Simulation summary

With r²SCAN, we obtain for tetragonal InPd$_2$Y$_2$ (P4/mbm) a G of 35.6 GPa, a Young's modulus E of 94.5 GPa, a Poisson's ratio σ of 0.33, a theoretical density of 7.63 g/cm³, a modulus of hydrostatic compression of 92.0 GPa and an A^U of 0.25. With r²SCAN, we obtain for monoclinic Bi$_2$AgS$_3$Cl (P2$_1$/m) an average net Bader charge per Ag atom of 0.50 e, an average net Bader charge per Bi atom of 1.40 e, an average net Bader charge per S atom of -0.87 e and an average net Bader charge per Cl atom of -0.71 e.